DFT results

Compound, Symmetry, Case, Functional, Remark, Result
Ti3SiC2, P63/mmc, "K diffusion via vacancies, substituting for Si, as a complex with a vacant Si site", RPBE on r²SCAN geometries, not checked against measurements; activation energies built on it missed their lab check, migration barrier (within the (001) plane) 0.82 eV; top of the highest hop in which the guest moves (above the lowest guest-vacancy pair) 0.53 eV
cubic GaP, -, "interstitial Ca (Ca_i) diffusion, path: the lowest for long-range travel, charge +2", r2SCAN meta-GGA, not checked against measurements, migration barrier 1.57 eV; migration volume (positive if pressure raises the barrier) 6.2 Å³; slope of the migration barrier with tensile biaxial strain in the (001) plane -39 meV/%; slope of the migration barrier with tensile strain under uniaxial stress along [110] (minimum over orientations) -75 meV/%; slope of the migration barrier with tensile strain under uniaxial stress along [110] (maximum over orientations) 37 meV/%
AuAl2, Fm-3m, "Na diffusion via vacancies, substituting for Al, as a complex with a vacant Al site", PBEsol on r²SCAN geometries, not checked against measurements; activation energies built on it missed their lab check, migration barrier (in all three dimensions) 0.99 eV; top of the highest hop in which the guest moves (above the lowest guest-vacancy pair) 0.08 eV
hafnon (HfSiO4), -, "interstitial S (S_i) diffusion, path: the lowest for long-range travel along one line, charge +2", DFT (PBEsol), not checked against measurements, migration barrier 1.52 eV; migration volume (positive if pressure raises the barrier) 2.5 Å³; slope of the migration barrier with tensile biaxial strain in the (001) plane -177 meV/%; slope of the migration barrier with tensile strain under uniaxial stress along [100] (minimum over orientations) -100 meV/%; slope of the migration barrier with tensile strain under uniaxial stress along [100] (maximum over orientations) -67 meV/%